DFT results

crystal & symmetry & case & method & result \\
\hline
rhombohedral TiFeCo$_{4}$Si$_{2}$ & No. 166 & - & DFT-r2SCAN & net magnetization 1.0 μB per atom \\
tetragonal NaCu$_{3}$S$_{2}$ & No. 111 & compare: mixture & PBEsol against the same mixture & PBEsol energy relative to the mixture of competing phases 69 meV atom⁻¹ \\